Calculated properties

Formula & Space group & Theory & Result \\
\hline
RbCuCdO2 & P2/c & DFT (r2SCAN) & mean net atomic charge of Rb from Bader analysis 0.85 e; mean net atomic charge of Cu from Bader analysis 0.48 e; mean net atomic charge of Cd from Bader analysis 1.06 e; mean net atomic charge of O from Bader analysis -1.19 e \\
Ag$_2$UO$_2$F$_4$ & C2/m, no. 12 & DFT (r2SCAN) & mean net atomic charge of Ag from Bader analysis 0.82 e; mean net atomic charge of U from Bader analysis 3.15 e; mean net atomic charge of O from Bader analysis -0.96 e; mean net atomic charge of F from Bader analysis -0.72 e \\
Rb$_3$UNp$_2$S$_6$ & C2/m, no. 12 & r2SCAN+rVV10 & mean net atomic charge of Rb from Bader analysis 0.79 e; mean net atomic charge of U from Bader analysis 1.95 e; mean net atomic charge of Np from Bader analysis 1.86 e; mean net atomic charge of S from Bader analysis -1.34 e \\
Ti3Ir & Fm-3m & DFT (r2SCAN) & mean net atomic charge of Ti from Bader analysis 1.07 e; mean net atomic charge of Ir from Bader analysis -3.22 e \\